Computed values

compound & case & theory & remark & result \\
\hline
titanium adatom on platinum (111) & - & transition-state theory on r2SCAN+rVV10 & this method missed its lab check on barriers; the program warned about an electronic state & rate per path of hopping in the easiest direction (25 °C) 3.1e+08 s⁻¹; rate per path of hopping in the easiest direction (100 °C) 2.1e+09 s⁻¹; rate per path of hopping in the easiest direction (250 °C) 1.8e+10 s⁻¹; rate per path of hopping in the easiest direction (400 °C) 6.1e+10 s⁻¹ \\
CCCCC* → CCCC* + C* on Rh(211) & - & optB88-vdW//rev-vdW-DF2 & the same calculation in rev-vdW-DF2 missed its lab check & activation barrier from the adsorbed reactant 1.15 eV \\
bare Ir(111) slab & C atom (in CH3; bonded to 3 H, and to Ir of the surface) of the adsorbed product of the step Pt(MeCp)Me3 → Pt(MeCp)Me2* + Me*, coverage 0.98 per nm² & PBEsol ΔSCF on r2SCAN+rVV10 geometries & its lab check passed, but had no case like this; the product may have lower forms & core-level C 1s binding energy (from the Fermi level, calibrated to one measured line) 282.95 eV \\
adsorbate-free CoSi$_{2}$(111) cut to expose an intact Si-Co-Si sandwich layer & F atom (bonded to C; one of 3 alike) of intact adsorbed CF3, coverage 0.91 per nm² & r2SCAN ΔSCF on r2SCAN+rVV10 geometries & its lab check passed, but had no case like this; at best metastable, as a reacted form is lower & core-level F 1s binding energy (from the Fermi level, calibrated to one measured line) 686.28 eV \\
substitutional nitrogen impurity (N_O) in amorphous InGaZnO$_{4}$ & at an O site originally bonded to Ga at 1.88 Å, Ga at 1.96 Å, Zn at 2.08 Å, In at 2.28 Å & DD-PBE0 & a learned potential made the glass; not checked against measurements, and a related check on crystals missed; a single hole may be bound too weakly; one site in one model & transition level below conduction band (+1/0) 0.76 eV; transition level below conduction band (0/-1) 1.54 eV; transition level above valence band (+1/0) 2.84 eV; transition level above valence band (0/-1) 2.06 eV \\
beta-Si$_{3}$N$_{4}$ (0001) surface bearing 6.0 NH$_{2}$ and 6.0 NH per nm² & etch step (*N)2SiF2 + H(g) → (*N)SiF2• + *NH (H• breaking the Si-N back bond, from the N side; once the site has reacted with 1 HF; the site also has a dative bond to *NH2), 1.50 nm² cell & HSE06-D3(BJ)//r2SCAN+rVV10 & this method missed its lab check on barriers; semilocal DFT tends to lower or remove radicals' barriers & activation barrier (from the adsorbed state) 0.54 eV; transition-state energy (relative to the separated reactants) 0.60 eV; overall barrier (largest rise from any state to a later one) 0.60 eV \\
(101) face of α-cristobalite (SiO$_{2}$) bearing 4.9 single silanols (≡Si–OH) per square nanometre & reaction O-SiH(NMe2)2* + NH2 → O-Si(NMe2)2* + NH3 (hydrogen abstraction by a radical; following O-H* + SiH(NMe2)3 → O-SiH(NMe2)2* + HNMe2; the grafted Si is bonded to one O of the surface), 1.63 nm² cell & HSE06-D3(BJ)//r2SCAN+rVV10 with a CCSD(T) cluster correction & not checked against measurements; depends by tenths of an eV on whether the radical is hydrogen-bonded; depends on whether the radical takes a hydrogen bond & activation barrier (from the adsorbed state) 0.20 eV; transition-state energy (relative to the separated reactants) -0.07 eV; reverse barrier (from the adsorbed products) 1.03 eV; overall barrier (largest rise from any state to a later one, desorption included) 0.55 eV \\
nitrided SiO2 on Si(110) & Si atom (bonded to 1 N at 1.77 Å and 3 Si at 2.34 to 2.45 Å; 0.7 Å into the Si from the interface) in a stack & r2SCAN ΔSCF on HSE06 geometries & atoms' shifts narrowly missed their lab check; one small model of the interface; the frozen core made Si's shifts 12% too large in test molecules & core-level Si 2p binding-energy shift (relative to the mean line inside the Si) 0.85 eV \\
gas-phase dissociative ionization e⁻ + SiEt2 → SiEt + C2H5⁺ + 2 e⁻ & - & PBE0-D3(BJ)//ωB97X-D3(BJ) & not checked against measurements & thermochemical threshold energy at 0 K 11.02 eV \\
N_O defect in a-In-Ga-Zn-O with a cation ratio of In:Ga:Zn = 10:1:1 & at an O site originally bonded to Ga at 1.84 Å, In at 2.04 Å, In at 2.14 Å, Fermi level at the conduction band minimum, against ½N2 and ½O2 & r2SCAN meta-GGA & a learned potential made the glass; not checked against measurements, and a related check on crystals missed; one site in one model & formation energy (charge +1) 5.19 eV; formation energy (charge -1) 4.27 eV \\
N on O's site in amorphous In-Ga-Zn oxide (In:Ga:Zn = 2:3:1) & at an O site originally bonded to Ga at 1.86 Å, Ga at 2.06 Å, In at 2.20 Å, In at 2.23 Å & DD-PBE0 & a learned potential made the glass; not checked against measurements, and a related check on crystals missed; a single hole may be bound too weakly; one site in one model & transition level below conduction band (+1/0) 1.38 eV; transition level below conduction band (0/-1) 1.90 eV; transition level above valence band (+1/0) 2.47 eV; transition level above valence band (0/-1) 1.94 eV \\
gaseous CuCp(NCMe) & name: (acetonitrile)(cyclopentadienyl)copper & binary-encounter-Bethe (BEB) theory on Hartree-Fock orbitals with an ωB97M-V threshold & not checked against measurements; Hartree-Fock's electronic state may differ from DFT's & electron-impact ionization rate coefficient (Maxwellian electrons, kT = 2 eV) 1.8e-15 m³/s; electron-impact ionization rate coefficient (Maxwellian electrons, kT = 3 eV) 8.1e-15 m³/s; electron-impact ionization rate coefficient (Maxwellian electrons, kT = 5 eV) 3.5e-14 m³/s; electron-impact ionization rate coefficient (Maxwellian electrons, kT = 10 eV) 1.5e-13 m³/s \\